Simulation summary

The $\mathrm{Cu_{Al}}$ defect in luzonite-type Ga$_{0.75}$Al$_{0.25}$As (ordered alloy) was studied in r2SCAN meta-GGA (remark: this charge state isn't settled), where its minimum Cu–As interatomic distance in charge state 0 equals 2.35 angstrom and its displacement of Cu from the lattice site in charge state 0 equals 0.08 angstrom.